According to r²SCAN, Cs2KNa3H4F2 (C2) has a conduction-band effective mass of 0.65 mₑ. According to HISS, Al2Si2SO5 (Cm) has a conduction-band effective mass of 0.95 mₑ. According to r²SCAN, Ga2Al3Sb3As2 (Imm2) has a conduction-band effective mass of 0.11 mₑ. According to optB88-vdW, LiNbO3-type MgTiO3 (R3c) (remark: doubtful) has a conduction-band effective mass of 1.99 mₑ. According to r²SCAN, Ba2AlBiO6 (Fm-3m) (remark: doubtful: the gap is so narrow that the bands may be inverted) has a conduction-band effective mass of 0.13 mₑ. At the r²SCAN level, Ba2ZnTe2F2 (P-4m2) shows a conduction-band effective mass of 0.29 mₑ. At the LDA (VWN) level, Ba2CdO3 (barium cadmium oxide) (P-3m1) shows a conduction-band effective mass of 0.34 mₑ. At the PBEsol+D3(BJ)-ATM level, MgSnF6 (magnesium tin fluoride) (Fm-3m) shows a conduction-band effective mass of 0.61 mₑ. At the HLE16 level, Cs3KAg4O4 (cesium potassium silver oxide) (P1) shows a conduction-band effective mass of 0.89 mₑ. At the LDA level, Ga2Al3P3As2 (Imm2) (remark: doubtful) shows a conduction-band effective mass of 0.36 mₑ. According to PBEsol+SOC, Li3TaTe4 (lithium tantalum telluride) (P-43m) has a conduction-band effective mass of 1.35 mₑ. At the AM05 level, LuWN3 (Pm) shows a conduction-band effective mass of 0.26 mₑ. At the PBEsol+D3 level, MgZn2SSe2 (I-4m2) shows a conduction-band effective mass of 0.14 mₑ. At the vdW-DF-C09 level, NaLaHf2O6 (sodium lanthanum hafnium oxide) (R3) shows a conduction-band effective mass of 2.22 mₑ. At the r²SCAN level, Y3InS6 (yttrium indium sulfide) (R3) shows a conduction-band effective mass of 0.89 mₑ. At the r2SCAN+D3(BJ) level, RbTlCuAuI4 (C2) (remark: doubtful) shows a conduction-band effective mass of 1.44 mₑ.